Computed values

At the level of a mean-field microkinetic model on optB88-vdW//rev-vdW-DF2 (worse than guessing on published processes), thermal ALD of Pt on Pt(111) using Pt(acac)2 and SiH(CH3)3 (doses: 10 Pa for 2 s then 100 Pa for 10 s, with 5 s purges, acac: acetylacetonate) (remark: this model missed its lab check; the model has no sink for the precursor's carbon, so any that stays limits growth; saturation is unsure, as dense layers rebuild the surface; unlimited, CVD-like growth from an endless supply of gas, with solid C favoured) shows a net Pt growth per cycle (400 °C) of 1.2 atoms/nm².